Simulation summary

rev-vdW-DF2 predicts that BBr3 adsorbed on bare Cu(111) (coverage 1.14 per nm², intact) (remark: at best metastable, as a reacted form is lower in r2SCAN+rVV10) has a shortest bond from adsorbate Br to surface Cu of 2.58 angstrom.